Simulation summary

SnCd$_2$Se$_2$Te (space group P3m1), under 4.5 GPa by SevenNet-0 (machine-learned potential) → volume 25 Å³ per atom
HgCdSTe (space group P3m1), -0.75% uniaxial strain along [11-20] by Stillinger-Weber (force field) → volume 29 Å³ per atom